DFT results

Zn4Ag in C2/m, neutral Ag monovacancy, 30-atom cell, Zn-rich growth conditions; DFT-r2SCAN; formation energy: 0.45 eV
GaInHf4 in P4/mcc, neutral In on the Ga site, 24-atom simulation cell, with respect to the elemental phases; SevenNet-l3i5 (machine-learned potential); formation energy: 1.37 eV
NaBaHgBi in F-43m, neutral Hg vacancy, 32-atom cell, from the pure elements; DFT-PBEsol; formation energy: 0.43 eV
Al3Ti2Hf2 in Cmmm, neutral Al on the Hf site, 28-atom simulation cell, with respect to the elemental phases; DFT-PBEsol; formation energy: 0.70 eV
Cd3Mg3S5Se in Pm, neutral Cd monovacancy (next to 3 S and 1 Se), 24-atom simulation cell, with respect to the elemental phases; PET-OMat-S (machine-learned potential); formation energy: 3.77 eV
InRh2Zr2 in P4/mbm, neutral native In interstitial, 30-atom simulation cell, with respect to the elemental phases; DFT-HSE06 (remark: doubtful: it includes the strain energy of another functional's geometry); formation energy: 2.24 eV
Zn9CuRu2 in P4/mmm, neutral Cu on the Zn site (site 3 of 4), 48-atom simulation cell, with respect to the elemental phases; r2SCAN+SOC (remark: doubtful: it includes the strain energy of another functional's geometry); formation energy: 0.20 eV
Ga2In5As2Sb5 in R3m, neutral Sb monovacancy (site 3 of 5), 42-atom simulation cell, with respect to the elemental phases; DFT-r2SCAN; formation energy: 2.28 eV
Hf4GaC2Se in P-6m2, neutral C vacancy, 32-atom cell, from the pure elements; r2SCAN+D3(BJ)-ATM; formation energy: 3.72 eV
Al2WTi4C3 in R3m, neutral W on the Ti site (site 3 of 4), 40-atom simulation cell, with respect to the elemental phases; SevenNet-l3i5 (machine-learned potential); formation energy: 0.66 eV
RaGa2SiSe6 in P1, neutral Se interstitial, 30-atom cell, from the pure elements; r2SCAN+rVV10 (remark: doubtful: it includes the strain energy of another functional's geometry); formation energy: 1.51 eV
Pd3RhCa2Ge4 in P-4m2, neutral Pd monovacancy (4-fold site), 40-atom simulation cell, with respect to the elemental phases; SevenNet-l3i5 (machine-learned potential); formation energy: 1.32 eV